Computed values

| formula | symmetry | system | functional | result |
|---|---|---|---|---|
| HfTi2CrC4 | C2/m | (010) surface, 6.1 Å film | PBEsol+DMFT | long-time d-shell moment in the paramagnet (maximum over sites) 0.472 μB; instantaneous d-shell moment (maximum over sites) 1.992 μB; quasiparticle mass renormalization 1.210 |
| Rb2NiBr4Cl2 | I4/mmm | (101) face, t_film = 11.6 Å | PBEsol+DMFT | long-time d-shell moment in the paramagnet (maximum over sites) 0.026 μB; instantaneous d-shell moment (maximum over sites) 1.136 μB |
| nickel germanide (Ni2Ge) | P6_3/mmc | - | PBEsol+DMFT | long-time d-shell moment in the paramagnet (maximum over sites) 0.080 μB; instantaneous d-shell moment (maximum over sites) 0.994 μB |
| CaCrNiAs2 | I-4m2 | - | PBEsol+DMFT | long-time d-shell moment in the paramagnet (maximum over sites) 2.029 μB; instantaneous d-shell moment (maximum over sites) 2.806 μB |